Computed values

Q: What does DFT (r2SCAN) give for Cu_W in a-W₃₉Si₂₃N₃₈ (sample mean, one value per site) (remark: not checked against measurements; a learned potential made the glass; some hops differ from the host atom's; only 2 sites gave a value; sites were chosen for an easy hop of the host's atom)?
A: The binding energy to a neighboring W vacancy (positive = attractive) is 0.47 eV and the excess activation energy of vacancy-mediated hopping over W's own (hop barrier difference less vacancy binding) is -1.01 eV.

Task: estimate the DFT (r2SCAN) result for Mg_W in a-WSi₂ (sample mean, one value per site) (remark: not checked against measurements; a learned potential made the glass; sites were chosen for an easy hop of the host's atom).
Answer: binding energy to a neighboring W vacancy (positive = attractive) 0.50 eV

Q: What does RPBE on r2SCAN geometries give for Ag_W in a-WN (sample mean, one value per site) (remark: not checked against measurements; a learned potential made the glass; only 2 sites gave a value; sites were chosen for an easy hop of the host's atom)?
A: The binding energy to a neighboring W vacancy (positive = attractive) is 0.08 eV.

Task: estimate the DFT (r2SCAN) result for Mg_W in a-Ta₄₀W₃₅Si₂₅ (sample mean, one value per site) (remark: not checked against measurements; a learned potential made the glass; only 1 site gave a value; sites were chosen for an easy hop of the host's atom).
Answer: binding energy to a neighboring W vacancy (positive = attractive) -0.10 eV, energy barrier for hopping into an adjacent W vacancy 1.53 eV and excess activation energy of vacancy-mediated hopping over W's own (hop barrier difference less vacancy binding) -1.14 eV